First-principles data

[r²SCAN] ordered Cd0.2Hg0.8Se0.4S0.6 (space group C2, No. 5): mean distance from Se to its 4 nearest neighbours = 2.669 Å, mean distance from S to its 4 nearest neighbours = 2.572 Å
[r²SCAN] BaNbNiAs2 (space group I-4m2), P substituting for As, 1 in 10: lattice constant a = 4.022 Å, lattice constant c = 13.66 Å, mean distance from the doped site to its 4 nearest neighbours = 2.384 Å, change in volume per atom = -0.663 %
[TASK] HgCd2 (space group I4/mmm, No. 139): density of states within about 0.2 eV of the Fermi level = 0.257 states/eV per atom, mean Fermi velocity = 13.68 10⁵ m/s
[optB88-vdW] HfAgZn14 (space group Amm2), neutral Ag-on-Zn antisite (next to 11 Zn), 32-atom cell: density of states within about 0.4 eV of the Fermi level = 0.289 states/eV per atom
[HISS] SrGa2Se2Te2 (space group Cccm, No. 66), neutral gallium vacancy, 28-atom cell: calculated widest gap near the Fermi level = 1.746 eV, calculated gap between filled and empty levels = 0.036 eV, net spin moment of the cell = 1 μB, largest spin moment on one atom = 0.161 μB
[SevenNet-0 (machine-learned potential)] YSc2N (space group R-3m, No. 166) (remark: without LO-TO splitting): highest zone-center phonon = 449 cm-1
[GGA-PBEsol] gamma-Ti3O5 (space group C2/c), Cu substituting for Ti (site 2 of 2), 1 in 12: substitution energy = 3.64 eV
[SevenNet-l3i5 (machine-learned potential)] Ti4CO5 (space group P-1, No. 2), neutral oxygen vacancy (site 1 of 3), 30-atom cell, from the pure elements: formation energy = 5.43 eV
[r²SCAN] Al4N2PAs (space group R3m, No. 160), neutral arsenic-on-aluminum antisite (site 4 of 4), 32-atom cell, from the pure elements: formation energy = 3.54 eV
[r2SCAN+D3(BJ)-ATM] ordered Sc3Sn0.5Ge0.5S2 (space group C2/m, No. 12): density of states within about 0.4 eV of the Fermi level = 0.504 states/eV per atom
[PBEsol+DMFT] MnFe3Pt4Ni8 (space group Pmm2, No. 25), substitutional gold on the platinum site (site 2 of 4), 25% Au: largest lasting moment of a d shell in the paramagnet = 3.578 μB, largest instantaneous moment of a d shell = 3.733 μB
[HSE] ScHf2Zr4 (space group R-3m, No. 166), (0001) slab, 17.9 Å film (remark: doubtful: it includes the strain energy of another functional's geometry): surface energy = 1.82 J/m2